Calculated properties

| Compound | Symmetry | System | Functional | Remark | Result |
|---|---|---|---|---|---|
| Y2Si3Ge3 | Amm2 | 1 + 1 superlattice | r2SCAN+SOC | - | density of states within about 0.4 eV of the Fermi energy 0.308 states/eV per atom |
| Ir₂Ti₂ZrHf | Imm2 | SL with (m, n) = (1, 1) | GAM | - | volume 17.5 Å3/atom |
| Pb₂Pd₂SeS | Pc | SL with (m, n) = (2, 2) | MACE-MPA-0 (machine-learned potential) | doubtful: it relaxed to a cell whose proportions differ from the given one's by over 8% | volume 22.3 Å3/atom |
| Al₃CuRh₂Pt₂ | Pmmm | SL with (m, n) = (1, 1) | optB88-vdW | doubtful: it includes the strain energy of another functional's geometry | E_f -0.85 eV/atom |
| MAX-phase GaV₂C | - | - | MACE-MPA-0 (machine-learned potential) | - | volume 12.0 Å3/atom |
| AlZnCu₂Sc₄ | R-3m | - | r2SCAN | - | density of states within about 0.4 eV of the Fermi energy 0.736 states/eV per atom |
| AlSe | I4/mmm | - | HSE06 | - | E_f -0.65 eV/atom |
| Co2NiPtCu6 | Pm | - | HSE06 | doubtful: it includes the strain energy of another functional's geometry | E_f -0.02 eV/atom |